NbWS4 (space group No. 187), neutral interstitial W, 24-atom cell, chemical potentials of the pure elements by PBE+D3(BJ) → formation energy 1.94 eV
(110) MnFeNi2 surface (space group No. 47), t_film = 8.3 Å by PBE → density of states N(E) averaged over approximately EF ± 0.2 eV 0.733 states/eV per atom, spin polarisation in the vicinity of the Fermi level -48.78 %, highest spin moment of any atom 3.741 μ_B